We ran r2SCAN, initial state alone on SrAl4O7 (strontium dialuminate) in C2/c (element: O) and found that its mean O 1s core-electron binding energy (CEBE) neglecting final-state effects is 526.34 eV and its initial-state ΔEB of O 1s (max − min over sites) is 0.99 eV. When HfZrO4 (hafnium zirconate) in P-1 (element: O) is calculated with r2SCAN, initial state alone, the mean O 1s core-electron binding energy (CEBE) neglecting final-state effects is 526.42 eV and the initial-state ΔEB of O 1s (max − min over sites) is 0.52 eV. When Ho3CrO6 in R-3 (element: O) is calculated with r2SCAN, initial state alone, the mean O 1s core-electron binding energy (CEBE) neglecting final-state effects is 527.50 eV and the initial-state ΔEB of O 1s (max − min over sites) is 0.08 eV. We ran r2SCAN, initial state alone on Rb2In2B2P4O16(OH)2 in P-1 (element: O) and found that its mean O 1s core-electron binding energy (CEBE) neglecting final-state effects is 526.57 eV and its initial-state ΔEB of O 1s (max − min over sites) is 1.03 eV. When Sr6HfO8 in Fm-3m (element: O) is calculated with r2SCAN, initial state alone, the mean O 1s core-electron binding energy (CEBE) neglecting final-state effects is 525.69 eV and the initial-state ΔEB of O 1s (max − min over sites) is 0.06 eV. When pyrochlore lanthanum stannate (element: O) is calculated with r2SCAN, initial state alone, the mean O 1s core-electron binding energy (CEBE) neglecting final-state effects is 526.34 eV and the initial-state ΔEB of O 1s (max − min over sites) is 0.10 eV.